Computed values

We ran r2SCAN+rVV10 on a Cl atom (in ClOS; bonded to S, and to Hf of the surface) of reacted SOCl2 (split into ClOS (on Hf and O) and Cl (on Hf)) on hydroxylated ($\bar{1}$11) surface of monoclinic HfO$_2$ with 2.3 terminal and 2.3 bridging OH groups per nm² (adsorbate coverage of 0.76 per nm²) (remark: other products may be lower) and found that its length of the Cl–S bond is 2.36 Å, its adsorbate–substrate bond distance d(Cl–Hf) is 2.72 Å and its vertical distance above the highest heavy atom of the adsorbate-free surface is 0.9 Å.

When the elementary step CH$_2$C(O)CHC(C)O* + O* → CHC(O)CHC(C)O* + OH* on Rh(211) is calculated with harmonic transition-state theory on rev-vdW-DF2 (remark: this method missed its lab check on barriers), the log10(k$_f$/s⁻¹) at 200 °C, per site at unit coverages is -4.1, the log10(k$_f$/s⁻¹) at 300 °C, per site at unit coverages is -1.1, the log10(k$_f$/s⁻¹) at 400 °C, per site at unit coverages is 1.0 and the log10 k$_b$ (s⁻¹ per site, unit coverages) at 300 °C is -0.9.

We ran r2SCAN on oxygen interstitial (O_i) in a-In-Ga-Zn-O with In:Ga:Zn = 1:3:2 (charge 0, as a peroxide ion, with O bonded to Zn at 1.98 Å, Zn at 2.07 Å, and O bonded to Ga at 1.85 Å, Ga at 2.13 Å) (remark: a learned potential made the glass) and found that its distance between the two bonded oxygen atoms is 1.492 Å, its highest harmonic frequency from a partial Hessian of the defect atoms only is 870 cm⁻¹ and its mean Bader atomic charge Q$_B$ of the specified O atoms is -0.71 e.

When Zn in place of one Si atom 4.4 Å below the Si-terminated tetragonal MoSi2(112) surface is calculated with rev-vdW-DF2 (remark: this method missed its lab check on pure metals), the formation energy of substitutional Zn on the Si site (referenced to the elemental solids) is 1.18 eV.

When a single gas-phase pair of neutral Ne and Tc atoms (Tc → Ne (at rest), vs. E$_{lab}$, classical scattering on the repulsive part of V(r), lowest state found) is calculated with scalar-relativistic r2SCAN (remark: not checked against measurements), the nuclear stopping cross section at 585 eV is 518 eV Å², the nuclear stopping cross section at 1756 eV is 885 eV Å², the nuclear stopping cross section at 5852 eV is 1510 eV Å² and the nuclear stopping cross section at 17555 eV is 2110 eV Å².

When an O atom (bonded to C, and to Ru of the surface) of intact adsorbed CF3COOH on O(2×2)/Ru(0001) surface with hcp-site O at 1/4 ML coverage (adsorbate coverage of 0.99 per nm²) is calculated with r2SCAN+rVV10, the length of the O–C bond is 1.23 Å, the adsorbate–substrate bond distance d(O–Ru) is 2.15 Å and the vertical distance above the highest heavy atom of the adsorbate-free surface is 0.9 Å.

We ran PBEsol on HSE06 geometries on a pair made of a vacant Zn site and an Al-on-Zn substitution in InGaZnO$_4$ (indium gallium zinc oxide) [P2/m, No. 10] (Ga and Zn ordered in rows, charge 0, spin 1/2, about C1 symmetry, nucleus: O with 2 Ga at 1.87 to 2.17 Å and 2 Zn at 2.04 Å, 2.49 Å from the atom with the most spin) (remark: this charge is never the stable one) and found that its ¹⁷O isotropic hyperfine coupling constant is -5.68 MHz, its b(¹⁷O) in A∥ = a + 2b is -19.4 MHz, its C$_Q$(¹⁷O) is -2.94 MHz and its site spin magnetisation (Voronoi-cell integration) is 0.117 electrons.

When hydrogen interstitial (H_i) in amorphous In-Zn oxide with In:Zn = 2:1 (q = +1, O–H group with O–In = 2.21, 2.30, 2.37 Å and H···O = 2.41 Å to the next O) is calculated with r2SCAN (remark: a learned potential made the glass; this method's wavenumbers just missed their lab check), the harmonic O–H stretch wavenumber is 3690 cm⁻¹, the oxygen–hydrogen bond length is 0.970 Å and the H Bader charge is 0.58 e.